With DFT-HSE06, we obtain for Pb2HgI4 [R-3m] a calculated energy gap of 2.48 eV.

Calculations on Zr5Ti4Ir4 intermetallic [I4/m, #87] with DFT-r2SCAN yield a calculated energy gap of 0.00 eV.

Calculations on V4SnSiC2 [P-6m2] with DFT-r2SCAN yield a calculated energy gap of 0.00 eV.

With r²SCAN+U, we obtain for BiGa2CrO6 [C2/c] a calculated energy gap of 2.60 eV.

With DFT-r2SCAN, we obtain for GeNi2SiY2 [P-6m2, #187] a calculated energy gap of 0.00 eV.

With DFT-HSE06, we obtain for YSbS [P4/nmm] a calculated energy gap of 0.00 eV.

Calculations on zinc rhodium oxide (Zn2RhO4) [P4_122, #91] with DFT-HSE06 yield a calculated energy gap of 1.29 eV.

Calculations on cesium calcium vanadium chloride (Cs2CaVCl6) [Fm-3m, #225] with DFT-HSE06 yield a calculated energy gap of 4.26 eV.